Simulation summary

At the rev-vdW-DF2//r2SCAN+rVV10 level, the reaction Hf(NMe2)4 → C8H23HfN4* + H* (by C-H scission; Hf(NMe2)4 = tetrakis(dimethylamido)hafnium) at a full inhibitor layer of N,N-dimethylaniline (bound by PhNMe2 → C8H10N* + ½ H2; 2.0 per nm²), less one molecule per cell, on bare W(110) (1.48 nm² cell) (remark: not checked against measurements) shows a ΔE<sub>TS</sub> (vs. separated reactants) of -0.34 eV, an activation barrier relative to the adsorbed state of 0.45 eV, a change in transition-state energy on inhibition, inhibited minus uninhibited, most favourable site on each surface of 2.70 eV and a ΔE<sub>rxn</sub> (separated reactants → adsorbed products) of -1.46 eV.
At the ωB97M-V//r2SCAN+rVV10 level, the reaction MoOF4 → MoOF3* + F* at a full inhibitor layer of (dimethylamino)trimethylsilane (bound by SiMe3(NMe2) + H* → SiC3H9* + C2H7N; 2.8 per nm²) on OH-terminated amorphous SiO<sub>2</sub> (4.1 OH nm⁻²) (in-plane cell area 1.45 nm²) (remark: not checked against measurements; an unconfirmed saddle; one patch of a glass that a learned potential made; the slab has a lower form) shows a ΔE<sub>TS</sub> (vs. separated reactants) of 0.44 eV, an activation barrier relative to the adsorbed state of 0.93 eV and a change in transition-state energy on inhibition, inhibited minus uninhibited, most favourable site on each surface of 0.67 eV.
At the r2SCAN+rVV10 level, the reaction Ru(EtCp)2 → C14H17Ru* + H* (by C-H scission; Ru(EtCp)2 = bis(ethylcyclopentadienyl)ruthenium) at a full inhibitor layer of (dimethylamino)trimethylsilane (bound by SiMe3(NMe2) → SiC5H14N* + ½ H2; 1.9 per nm²) on bare Ru(0001) (1.57 nm² cell) (remark: not checked against measurements; the inhibitors move aside, over an unknown barrier; the top may be a constrained point on the way into the layer) shows a ΔE<sub>TS</sub> (vs. separated reactants) of -0.24 eV and a change in transition-state energy on inhibition, inhibited minus uninhibited, most favourable site on each surface of 2.05 eV.
At the rev-vdW-DF2//r2SCAN+rVV10 level, the reaction N-H* + MoCl5 → N-MoCl4* + HCl at a full inhibitor layer of CF3C2H4SH (bound by CF3C2H4SH + NH2* → C3H4SF3* + NH3; 3.4 per nm²), less one molecule per cell, on amorphous Si<sub>3</sub>N<sub>4</sub> film surface with NH<sub>2</sub> and NH site densities of 4.3 and 4.3 nm⁻², respectively (in-plane cell area 1.16 nm²) (remark: not checked against measurements; from a constrained structure, not a true saddle; its edge-sharing tetrahedra may be unusually reactive; one patch of a glass that a learned potential made; the reference layer relaxed to a lower form; the slab has a lower form) shows a ΔE<sub>TS</sub> (vs. separated reactants) of -0.05 eV, an activation barrier relative to the adsorbed state of 0.89 eV and a change in transition-state energy on inhibition, inhibited minus uninhibited, most favourable site on each surface of 0.79 eV.
According to HSE06-D3(BJ)//r2SCAN+rVV10, the reaction MoCl5 → MoCl4* + Cl* at a full inhibitor layer of (dimethylamino)trimethylsilane (bound by SiMe3(NMe2) → SiC4H12N* + CH3*; 0.9 per nm²) on amorphous Al<sub>2</sub>O<sub>3</sub> with no terminating surface groups (in-plane cell area 1.11 nm²) (remark: not checked against measurements; an unconfirmed saddle; one patch of a glass that a learned potential made) has a ΔE<sub>TS</sub> (vs. separated reactants) of -1.16 eV and an activation barrier relative to the adsorbed state of 0.48 eV.
At the r2SCAN on r2SCAN+rVV10 geometries level, the reaction Hf-O + CH3OH → Hf-OCH3 + H-O of one molecule with one Hf-O bond in amorphous HfO<sub>2</sub> network (for a single typical 2.17 Å bond, target Hf 7-fold coordinated by O, leaving O 4-fold by Hf at 101°, 106° and 130° to the bond) (remark: barely checked against measurements; a learned potential made the glass; probably about 0.2 eV too low, to judge by coupled cluster on molecules; the search is unsure in glasses with a metal; the attacked bond doesn't fully break; a higher saddle may lie on the way) shows a ΔE‡ (relative to the separated gas molecule and glass) of 3.86 eV.
According to ωB97M-V//r2SCAN+rVV10, the reaction O-[C3H9Si]* + MoO2Cl2 → O-MoOCl2(O[C3H9Si])* at a full inhibitor layer of (dimethylamino)trimethylsilane (bound by SiMe3(NMe2) + H* → SiC3H9* + C2H7N; 2.7 per nm²) on amorphous WO3 with 4.1 OH per nm² (a model of tungsten's native oxide) (1.46 nm² cell) (remark: not checked against measurements; one patch of a glass that a learned potential made) has a ΔE<sub>TS</sub> (vs. separated reactants) of 1.57 eV, an activation barrier relative to the adsorbed state of 2.02 eV and a ΔE<sub>rxn</sub> (separated reactants → adsorbed products) of 0.03 eV.